We ran r2SCAN with HSE06 band edges on the point defect Al_{Ge} in CuAlGeS₄ (I4̄) (remark: further charges may be stable) and found that its emission FWHM at 300 K for electron capture in charge state 0 is 0.26 eV. When Sr on K's site in K2GeF6 (P-3m1) is calculated with HSE, the (+1/-1) level relative to the valence band maximum is 7.04 eV and the (+1/-1) level's depth below the conduction band minimum is 1.71 eV. We ran HSE on the Si_{Zr}–C_{O} center in monoclinic ZrO₂ and found that its net spin moment at charge +4 is 0 μB, its net spin moment at charge +3 is 1 μB, its net spin moment at charge +2 is 0 μB and its net spin moment at charge -2 is 0 μB. When the point defect V_{Te} in ordered Cd₀.₅Zn₀.₅Te (R3m) (3a site (0, 0, 0.62), most favorable growth conditions for the defect) is calculated with r2SCAN+rVV10 with HSE06 band edges, the E_f(q = +2, E_F = E_VBM) is 0.51 eV, the E_f(q = 0, E_F = E_VBM) is 1.14 eV, the E_f(q = -1, E_F = E_VBM) is 2.82 eV, the E_f(q = -2, E_F = E_VBM) is 4.19 eV and the E_f(q = -3, E_F = E_VBM) is 6.79 eV. When the (100) face of MgPd₃Al₂ (P4/mmm) (terminated by half a plane of Pd over MgAl₂) is calculated with r²SCAN, the vertical relaxation of surface palladium (negative towards the centre of the slab) is -0.12 angstrom. We ran r2SCAN+rVV10 on the (10-1) surface of SO3 (P21/c) (ending in O over S) and found that its vertical relaxation of surface oxygen (negative towards the centre of the slab) is 0.05 angstrom. We ran HSE on the point defect Sn_{In} in ordered AgIn₀.₅Al₀.₅Se₂ (I4̄) and found that its (+1/0) level relative to the valence band maximum is 1.44 eV and its donor ionization energy (+1/0) is 0.17 eV. We ran r²SCAN on the (101̄0) face of CoPdSb₂ (P3̄m1) (terminated by Sb over CoPd) and found that its surface formation energy is 0.91 J/m2. When the (101) surface of tetragonal Rb2TeI6 (P4/mnc) (ending in I over RbI) is calculated with r2SCAN+rVV10, the vertical relaxation of surface iodine (negative towards the centre of the slab) is -0.06 angstrom. We ran r²SCAN on the (100) surface of Pd21Ge8 (I41/a) (ending in Pd0.5Ge (out of PdGe) over 2 Pd and, on the other side, ending in 0.5 Pd (out of PdGe) over Ge) and found that its γ_avg is 1.45 J/m2 and its mean direction-averaged surface stress (tensile positive) is 1.5 N/m. When the point defect Caᵢ in CaF₂ (Fm3̄m) is calculated with r2SCAN with HSE06 band edges, the zero-phonon line for hole capture in charge state +1 is 8.08 eV, the Franck-Condon shift d_FC for capture of a hole by a center of charge +1 is 1.01 eV, the average vibrational quantum for hole capture by a center of charge +1 is 53 meV, the lower limit of the Huang-Rhys parameter for hole capture at q = +1 is 19.2, the classical hole capture barrier from the configuration coordinate diagram (initial charge +1) is 12.36 eV and the emission maximum assuming radiative hole capture by a center of charge +1 is 7.07 eV. When the point defect N_{S} in Tb₃CuSnS₇ (P6₃) (Wyckoff 2b, x = 1/3, y = 2/3, z = 0.81, at the chemical potential limit most favourable to the defect) is calculated with r2SCAN with HSE06 band edges (remark: further charges may be stable), the defect formation energy E^f for a mid-gap Fermi level is 2.44 eV.